Calculated properties

monoclinic zirconium dioxide in P2₁/c, Ge_Zr-Cl_O pair, charge 0, spin 1/2, on the O site with 3 Zr at a mean 2.09 Å, about C1 symmetry, nucleus: Zr with 6 O at 2.05 to 2.24 Å and 1 Cl at 2.44 Å, 4.57 Å from the atom with the most spin
functional: PBEsol on HSE06 geometries
remark: this charge is never the stable one; the isotropic part lacks core polarization
⁹¹Zr dipolar hyperfine term T (A∥ = a_iso + 2T): -2.19 MHz